According to DFT (r2SCAN), H at the coincidence interface of Cu(111) with W(110) (one solute atom per 1.11 nm², matched at 10:8 surface cells, rotated by 5.3°, W strained by -0.3% and -2.3%) (remark: not checked against measurements; an idealized interface, with no sites tried inside the W; the conductor would break within itself first) has a free-surface segregation energy from an interstitial site in bulk Cu (negative if bound) (solute on the W fracture surface) of -1.21 eV.